| Formula | Symmetry | System | Theory | Remark | Result |
|---|---|---|---|---|---|
| hafnium zirconium oxide HfZrO$_4$ | Pc | copper incorporated on the hafnium sublattice, ferroelectric orthorhombic phase with alternating (001) planes of Hf and Zr, q = -3 | r2SCAN meta-GGA | such values missed their lab check, which had only other elements | initial-state Zr 3d core-level binding energy shift relative to the pristine crystal for an atom 3.0 Å from the defect center -0.60 eV; initial-state Zr 3d core-level binding energy shift relative to the pristine crystal for an atom 3.2 Å from the defect center -0.63 eV; initial-state Hf 4f core-level binding energy shift relative to the pristine crystal for an atom 3.2 Å from the defect center -0.52 eV; initial-state Hf 4f core-level binding energy shift relative to the pristine crystal for an atom 3.4 Å from the defect center -0.41 eV; initial-state Zr 3d core-level binding energy shift relative to the pristine crystal for an atom 3.5 Å from the defect center -0.57 eV; initial-state Hf 4f core-level binding energy shift relative to the pristine crystal for an atom 4.0 Å from the defect center -0.61 eV |
| tantalum carbide TaC | Fm$\bar{3}$m | gold diffusion via vacancies, occupying the C lattice site, associated with a missing C atom | RPBE on r²SCAN geometries | the same calculation in r2SCAN missed its lab check | extrinsic diffusion activation energy (fixed vacancy concentration) 3.16 eV |
| reduced-density amorphous InGaZnO$_4$ (ρ = 5.24 g cm⁻³) | - | Zn atom (bonded to 4 O; 3.65 Å from the defect) at an O vacancy (charge +2; the missing O was bonded to 1 In, 1 Ga and 2 Zn; nearest metals In at 2.3 Å, Zn at 2.4 Å, Zn at 2.5 Å, Ga at 2.8 Å and Zn at 3.4 Å) | r2SCAN meta-GGA | such values missed their lab check; a learned potential made the glass | ⁶⁷Zn quadrupolar coupling constant C_Q -25.3 MHz; quadrupolar asymmetry parameter η$_Q$ 0.89 |
| Mn_Al at the 180° domain wall parallel to (10$\bar{1}$0) in hexagonal wurtzite AlN | - | inversion domain boundary of zigzag IDB* type, charge state -1, wall area per defect 93 Å² | LDA on r²SCAN+rVV10 geometries | not checked against measurements; uncorrected for its images' field, which can attract the wall | binding energy between defect and domain wall, E$_b$ > 0 for attraction 0.041 eV; absolute value of the defect energy difference between the two domains 0.000 eV |